transition-state theory on r2SCAN+rVV10 run on amorphous Si3N4 with 4.3 NH2 and 4.3 NH per nm², reaction [C5HF6O2]* + Ru(EtCp)2 → EtCp* + [C5HF6O2]Ru(EtCp) (Ru(EtCp)2 = bis(ethylcyclopentadienyl)ruthenium) at a full inhibitor layer of hexafluoroacetylacetone (enol) (bound by Hhfac + NH2* → C5HO2F6* + NH3; 1.7 per nm²), 1.16 nm² cell, gas at 10 Pa (remark: not checked against measurements; from a constrained structure, not a true saddle; its edge-sharing tetrahedra may be unusually reactive; one patch of a glass that a learned potential made; the slab has a lower form; with estimated vibrations) finished: log₁₀ of the Arrhenius prefactor for the surface reaction starting from the adsorbed state, in s⁻¹, at 250 °C = 12.9, log k (base 10, k in s⁻¹) for the surface reaction from the adsorbed state at 250 °C = -36.4
transition-state theory on r2SCAN+rVV10 run on clean (0001) facet of Ru, reaction Ru(tmm)(CO)3 → C7H5O3Ru* + H* (by C-H scission; Ru(tmm)(CO)3 = tricarbonyl(trimethylenemethane)ruthenium) at a full inhibitor layer of acetylacetone (enol) (bound by Hacac → C5H7O2* + ½ H2; 2.5 per nm²), 1.57 nm² cell, gas at 10 Pa (remark: not checked against measurements; with estimated vibrations) finished: log₁₀ of the Arrhenius prefactor for the surface reaction starting from the adsorbed state, in s⁻¹, at 250 °C = 12.5, log k (base 10, k in s⁻¹) for the surface reaction from the adsorbed state at 250 °C = -3.8